Simulation summary

Pd on Si's site in 4H-SiC [P63mc] (4H polytype, charge 0, spin 1, on the hexagonal site of Si, about Cs symmetry, nucleus: C with 3 Si at 1.86 to 1.89 Å and 1 Pd at 2.03 Å, 2.03 Å from the atom with the most spin, mean of 2 alike) was studied in DFT-HSE06 (remark: the ground state is unsure), where its principal ¹³C hyperfine value (smallest in size) equals -0.65 MHz, its principal ¹³C hyperfine value (middle in size) equals 3.07 MHz, its principal ¹³C hyperfine value (largest in size) equals 17.4 MHz and its core-polarization part of the isotropic ¹³C hyperfine coupling equals -6.73 MHz.

Ni at a substitutional site (NiC) in cubic C [Fd-3m, cubic] (charge -2, spin 1, about C3v symmetry, nucleus: C with 4 C at 1.54 to 1.55 Å, 2.96 Å from the atom with the most spin, mean of 3 alike) was studied in DFT-HSE06, where its principal ¹³C hyperfine value (smallest in size) equals 2.50 MHz, its principal ¹³C hyperfine value (middle in size) equals 3.32 MHz, its principal ¹³C hyperfine value (largest in size) equals 4.40 MHz and its core-polarization part of the isotropic ¹³C hyperfine coupling equals -0.56 MHz.